DFT results

Within DFT-r2SCAN, Hf₂PRh₅ (#55) is found to have a lightness (L*) of 78, a CIELAB a* of 0.00, a yellowness (b*) of 1 and a C* (CIELAB color) of 1. Within DFT-r2SCAN, Au₄Ga₂LaMg (#166) is found to have a lightness (L*) of 83, a CIELAB a* of 2, a yellowness (b*) of 5 and a C* (CIELAB color) of 6. Al₃Sr₃Zn (#12) was studied in DFT-r2SCAN, where its lightness (L*) equals 77, its CIELAB a* equals 0.00, its yellowness (b*) equals 2 and its C* (CIELAB color) equals 2. Within DFT-r2SCAN, Y3Pt4Ga4 (Immm) is found to have a lightness (L*) of 77, a CIELAB a* of 8, a yellowness (b*) of 5 and a C* (CIELAB color) of 9. Lu₂Ni₁₂P₇ (#174) was studied in DFT-r2SCAN, where its lightness (L*) equals 73, its CIELAB a* equals 1, its yellowness (b*) equals 6 and its C* (CIELAB color) equals 6. Within DFT-r2SCAN, Ga₂InMg₉ (#123) is found to have a lightness (L*) of 92, a CIELAB a* of 2, a yellowness (b*) of 0.00 and a C* (CIELAB color) of 2. NbPd₅Pt₆ (#71) was studied in DFT-r2SCAN, where its lightness (L*) equals 86, its CIELAB a* equals 0.00, its yellowness (b*) equals 2 and its C* (CIELAB color) equals 2. CoFe₂Zn (#123) was studied in DFT-r2SCAN, where its lightness (L*) equals 83, its CIELAB a* equals 1, its yellowness (b*) equals 5 and its C* (CIELAB color) equals 5. Within DFT-r2SCAN, Ba₅Si₆ (#65) is found to have a lightness (L*) of 66, a CIELAB a* of 2, a yellowness (b*) of -5 and a C* (CIELAB color) of 5. AsLaRh (#194) was studied in DFT-r2SCAN, where its lightness (L*) equals 72, its CIELAB a* equals 1, its yellowness (b*) equals 3 and its C* (CIELAB color) equals 4. Within DFT-r2SCAN, InLaPdRh (#164) is found to have a lightness (L*) of 75, a CIELAB a* of 1, a yellowness (b*) of 1 and a C* (CIELAB color) of 1. Cu₂SrZn (#166) was studied in DFT-r2SCAN, where its lightness (L*) equals 85, its CIELAB a* equals 3, its yellowness (b*) equals 9 and its C* (CIELAB color) equals 9. Within DFT-r2SCAN, Al₃Ta₂ (#43) is found to have a lightness (L*) of 75, a CIELAB a* of 1, a yellowness (b*) of 1 and a C* (CIELAB color) of 1. Within DFT-r2SCAN, Zr4Re2N (Fd-3m) is found to have a lightness (L*) of 81, a CIELAB a* of 0.00, a yellowness (b*) of 3 and a C* (CIELAB color) of 3. Within r2SCAN+rVV10, Tl2Te2Se3 (C2/m) is found to have a lightness (L*) of 66, a CIELAB a* of 2, a yellowness (b*) of -3 and a C* (CIELAB color) of 4. AlPd₈ (#139) was studied in DFT-r2SCAN, where its lightness (L*) equals 85, its CIELAB a* equals 1, its yellowness (b*) equals 4 and its C* (CIELAB color) equals 4. Pt₂SiY₂ (#15) was studied in DFT-r2SCAN, where its lightness (L*) equals 75, its CIELAB a* equals -1, its yellowness (b*) equals 9 and its C* (CIELAB color) equals 9. Within DFT-r2SCAN, Au₄Ga₄Sr (#137) is found to have a lightness (L*) of 86, a CIELAB a* of 0.00, a yellowness (b*) of 2 and a C* (CIELAB color) of 2. Within DFT-r2SCAN, SrAu11Zn (C2/m) is found to have a lightness (L*) of 84, a CIELAB a* of 3, a yellowness (b*) of 14 and a C* (CIELAB color) of 14. ScZrB24 (R-3m) was studied in DFT-r2SCAN, where its lightness (L*) equals 60, its CIELAB a* equals -10, its yellowness (b*) equals -12 and its C* (CIELAB color) equals 16. Mg₂NiPt (#139) was studied in DFT-r2SCAN, where its lightness (L*) equals 82, its CIELAB a* equals 2, its yellowness (b*) equals 2 and its C* (CIELAB color) equals 3. Zr3Ga7 (C2/m) was studied in DFT-r2SCAN, where its lightness (L*) equals 79, its CIELAB a* equals -1, its yellowness (b*) equals 0.00 and its C* (CIELAB color) equals 1. Within DFT-r2SCAN, BaCa₄Mg₅ (#123) is found to have a lightness (L*) of 82, a CIELAB a* of -1, a yellowness (b*) of 1 and a C* (CIELAB color) of 2. Within DFT-r2SCAN, AgSc₂ (#62) is found to have a lightness (L*) of 73, a CIELAB a* of 2, a yellowness (b*) of -1 and a C* (CIELAB color) of 2.